{"formula": "CaLiSn", "sg": "I4/mmm", "case": "on the lattice of CaLiBi", "xc": "r²SCAN+SOC", "remark": "doubtful", "density of states within about 0.2 eV of the Fermi level [states/eV per atom]": 0.647}
{"formula": "MgYCu₂", "sg": "P4/mmm, #123", "xc": "SCAN", "density of states within about 0.2 eV of the Fermi level [states/eV per atom]": 0.508, "mean Fermi velocity [10⁵ m/s]": 6.237}
{"formula": "ZrTaNb₂N₄", "sg": "P4mm, #99", "xc": "r2SCAN", "density of states within about 0.2 eV of the Fermi level [states/eV per atom]": 0.415}
{"formula": "silicon ditelluride", "sg": "Ibam, #72", "case": "under 6 GPa", "xc": "SCAN+rVV10", "density of states within about 0.2 eV of the Fermi level [states/eV per atom]": 0.186}
{"formula": "Ba2SrCaCu", "sg": "P4/mmm", "xc": "PBEsol", "density of states within about 0.2 eV of the Fermi level [states/eV per atom]": 0.926, "shear modulus (Hill average) [GPa]": 9.03, "Young's modulus (Hill average) [GPa]": 22.90, "elastic constant C11 [GPa]": 29.34, "elastic constant C12 [GPa]": 7.45, "elastic constant C13 [GPa]": 11.41}
{"formula": "L12 MnNi3", "sg": "Pm-3m", "xc": "LDA", "density of states within about 0.2 eV of the Fermi level [states/eV per atom]": 1.317, "mean Fermi velocity [10⁵ m/s]": 2.090, "spin polarisation near the Fermi level [%]": 28.26, "largest spin moment on one atom [μB]": 2.696, "measured": "ordered moment = 3.2 μB (for Mn, ordered alloy)"}
{"formula": "ordered Au₂AgZn₀.₅Cd₀.₅", "sg": "I4/mmm, #139", "xc": "r2SCAN", "density of states within about 0.2 eV of the Fermi level [states/eV per atom]": 0.271}
{"formula": "CaLaPt₄", "sg": "Immm, #71", "xc": "r2SCAN", "density of states within about 0.2 eV of the Fermi level [states/eV per atom]": 0.787}
{"formula": "Lu2AgSn", "sg": "Fm-3m", "xc": "r2SCAN", "density of states within about 0.2 eV of the Fermi level [states/eV per atom]": 0.836, "mean Fermi velocity [10⁵ m/s]": 3.520, "Drude plasma energy (mean over directions) [eV]": 3.876, "resistivity times mean free path, ρλ (mean over directions) [10⁻¹⁶ Ω m²]": 14.03}
{"formula": "Cu₂In", "sg": "C2/c, #15", "case": "biaxial ε∥ = +2.4%, (010) plane", "xc": "r2SCAN", "density of states within about 0.2 eV of the Fermi level [states/eV per atom]": 0.270, "energy relative to the unstrained cell [meV/atom]": 7.684, "mean in-plane stress, positive in tension [GPa]": 3.181}
{"formula": "Hf₄AlPC₂", "sg": "P6̄m2, #187", "xc": "HSE06", "density of states within about 0.2 eV of the Fermi level [states/eV per atom]": 0.303, "shear modulus (Hill average) [GPa]": 121.2, "Young's modulus (Hill average) [GPa]": 290.9, "elastic constant C11 [GPa]": 311.0, "elastic constant C12 [GPa]": 75.25, "elastic constant C13 [GPa]": 94.63}
{"formula": "YCu₂P₂", "sg": "P3̄m1, #164", "xc": "SCAN+rVV10", "density of states within about 0.2 eV of the Fermi level [states/eV per atom]": 0.460}